{"formula": "MgCdHg2Se4", "sg": "I-42m", "case": "-1.6% uniaxial strain along [100]", "xc": "PBE0", "calculated minimum vertical band gap [eV]": 1.665, "strain-induced change in total energy [meV atom⁻¹]": 0.594, "σ_uniaxial (tensile > 0) [GPa]": -0.409}
{"formula": "Y2ScRh3", "sg": "P4/mmm", "xc": "WC", "DOS near EF (about ±0.2 eV) [states/eV per atom]": 0.465}